Computed values

We ran DFT (r2SCAN) on the Mössbauer signal from 193Ir nuclei in Ba3Ir3In intermetallic (Cmcm) and found that its average Mössbauer isomer shift (IS) referenced to iridium metal is 1.58 mm/s.
When the Mössbauer signal from 193Ir nuclei in lanthanum zirconium iridium germanide (La2ZrIr4Ge3) (P-4m2) is calculated with DFT (r2SCAN), the average Mössbauer isomer shift (IS) referenced to iridium metal is 0.38 mm/s.
When the Mössbauer signal from 193Ir nuclei in Ir3CuGa4 intermetallic (I4/mmm) is calculated with DFT (r2SCAN), the average Mössbauer isomer shift (IS) referenced to iridium metal is -0.85 mm/s.
When the 193Ir Mössbauer spectrum of La6RuIr2Pt (R3) is calculated with DFT (r2SCAN), the average Mössbauer isomer shift (IS) referenced to iridium metal is 3.34 mm/s.
We ran DFT (r2SCAN) on the Mössbauer signal from 193Ir nuclei in lanthanum magnesium iridium silicide (La2MgIr4Si3) (P-4m2) and found that its average Mössbauer isomer shift (IS) referenced to iridium metal is 0.74 mm/s.
When the Mössbauer signal from 193Ir nuclei in Ti2RhIr5 intermetallic (Amm2) is calculated with DFT (r2SCAN), the average Mössbauer isomer shift (IS) referenced to iridium metal is 0.78 mm/s.
When the Mössbauer signal from 193Ir nuclei in VRu2Ir6 intermetallic (C2/m) is calculated with DFT (r2SCAN), the average Mössbauer isomer shift (IS) referenced to iridium metal is 0.57 mm/s.
We ran DFT (r2SCAN) on the Mössbauer signal from 193Ir nuclei in Zr6VIr5 intermetallic (Cmmm) and found that its average Mössbauer isomer shift (IS) referenced to iridium metal is 1.61 mm/s.
We ran DFT (r2SCAN) on the Mössbauer signal from 193Ir nuclei in strontium iridium tin arsenide (Sr2Ir4SnAs3) (P-4m2) and found that its average Mössbauer isomer shift (IS) referenced to iridium metal is -0.50 mm/s.
We ran DFT (r2SCAN) on the 193Ir Mössbauer spectrum of TaMoIr6 (P-6m2) and found that its average Mössbauer isomer shift (IS) referenced to iridium metal is 0.51 mm/s.
When the 193Ir Mössbauer spectrum of Fe2Ir6Zn (P42/mnm) is calculated with DFT (r2SCAN), the average Mössbauer isomer shift (IS) referenced to iridium metal is 0.25 mm/s.
When the Mössbauer signal from 193Ir nuclei in V2CrCoIr2Al2 (P-4m2) is calculated with DFT (r2SCAN), the average Mössbauer isomer shift (IS) referenced to iridium metal is 1.10 mm/s.
When the Mössbauer signal from 193Ir nuclei in Ti4MnIr3 intermetallic (I4/mmm) is calculated with DFT (r2SCAN), the average Mössbauer isomer shift (IS) referenced to iridium metal is 1.58 mm/s.
When the 193Ir Mössbauer spectrum of Ru2IrO6 (P321) is calculated with DFT (r2SCAN), the average Mössbauer isomer shift (IS) referenced to iridium metal is -0.97 mm/s.
When the Mössbauer signal from 193Ir nuclei in scandium iridium silicide (Sc2Ir3Si5) (Ibam) is calculated with DFT (r2SCAN), the average Mössbauer isomer shift (IS) referenced to iridium metal is 0.78 mm/s.
We ran DFT (r2SCAN) on the Mössbauer signal from 193Ir nuclei in Sc6Ir7Al16 intermetallic (Fm-3m) and found that its average Mössbauer isomer shift (IS) referenced to iridium metal is 0.71 mm/s.
We ran DFT (r2SCAN) on the Mössbauer signal from 193Ir nuclei in MnFe3Ir12 intermetallic (P4/mmm) and found that its average Mössbauer isomer shift (IS) referenced to iridium metal is 0.40 mm/s.
When the 193Ir Mössbauer spectrum of La4Ir7Ge6 (Im-3m) is calculated with DFT (r2SCAN), the average Mössbauer isomer shift (IS) referenced to iridium metal is -0.06 mm/s.
When the Mössbauer signal from 193Ir nuclei in Y4HfIr5 intermetallic (P4/mmm) is calculated with DFT (r2SCAN), the average Mössbauer isomer shift (IS) referenced to iridium metal is 1.33 mm/s.
When the Mössbauer signal from 193Ir nuclei in Cr2Co3Ir3 intermetallic (Amm2) is calculated with DFT (r2SCAN), the average Mössbauer isomer shift (IS) referenced to iridium metal is 1.10 mm/s.
When the 193Ir Mössbauer spectrum of Fe2NiIr6 (P42/mnm) is calculated with DFT (r2SCAN), the average Mössbauer isomer shift (IS) referenced to iridium metal is 0.38 mm/s.
When the Mössbauer signal from 193Ir nuclei in La8RuIr5 intermetallic (I-4) is calculated with DFT (r2SCAN), the average Mössbauer isomer shift (IS) referenced to iridium metal is 2.92 mm/s.
We ran DFT (r2SCAN) on the Mössbauer signal from 193Ir nuclei in TiIr5Ga4 intermetallic (P4/mmm) and found that its average Mössbauer isomer shift (IS) referenced to iridium metal is -0.70 mm/s.
We ran DFT (r2SCAN) on the Mössbauer signal from 193Ir nuclei in ScTi2Ir2 intermetallic (Cmcm) and found that its average Mössbauer isomer shift (IS) referenced to iridium metal is 1.46 mm/s.
We ran DFT (r2SCAN) on the Mössbauer signal from 193Ir nuclei in yttrium iridium phosphide (YIr2P) (I4_1/amd) and found that its average Mössbauer isomer shift (IS) referenced to iridium metal is 0.51 mm/s.
We ran DFT (r2SCAN) on the Mössbauer signal from 193Ir nuclei in Cr3Ir5 intermetallic (Amm2) and found that its average Mössbauer isomer shift (IS) referenced to iridium metal is 0.83 mm/s.
We ran DFT (r2SCAN) on the Mössbauer signal from 193Ir nuclei in yttrium iridium copper phosphide (Y2Ir4CuP3) (P-4m2) and found that its average Mössbauer isomer shift (IS) referenced to iridium metal is 0.02 mm/s.
When the Mössbauer signal from 193Ir nuclei in La3Ir3Ga intermetallic (Cmcm) is calculated with DFT (r2SCAN), the average Mössbauer isomer shift (IS) referenced to iridium metal is 1.53 mm/s.
When the Mössbauer signal from 193Ir nuclei in iridium germanide (Ir4Ge5) (P-4c2) is calculated with DFT (r2SCAN), the average Mössbauer isomer shift (IS) referenced to iridium metal is -0.73 mm/s.
We ran DFT (r2SCAN) on the 193Ir Mössbauer spectrum of La8NiIr5 (I-4) and found that its average Mössbauer isomer shift (IS) referenced to iridium metal is 2.96 mm/s.
We ran DFT (r2SCAN) on the 193Ir Mössbauer spectrum of Ti4Ir3Cu (Fmmm) and found that its average Mössbauer isomer shift (IS) referenced to iridium metal is 1.70 mm/s.
We ran DFT (r2SCAN) on the Mössbauer signal from 193Ir nuclei in yttrium iridium germanide (Y2Ir3Ge4) (Cmce) and found that its average Mössbauer isomer shift (IS) referenced to iridium metal is -0.16 mm/s.